Calculated properties

## polar orthorhombic HfO$_{2}$ [Pca2$_{1}$], scandium–vacancy complex ($\mathrm{Sc_{Hf}}$–$\mathrm{Va_{O}}$), charge +2, spin 1/2, on the O site with 3 Hf at a mean 2.10 Å, about C1 symmetry, nucleus: Hf with 7 O at 2.03 to 2.24 Å, 2.24 Å from the atom with the most spin
r2SCAN on HSE06 geometries results
remark: the electron may be partly the host's own; the isotropic part lacks core polarization
¹⁷⁷Hf Fermi contact hyperfine interaction: -15.6 MHz
¹⁷⁷Hf anisotropic hyperfine parameter b (A∥ = a + 2b): -0.57 MHz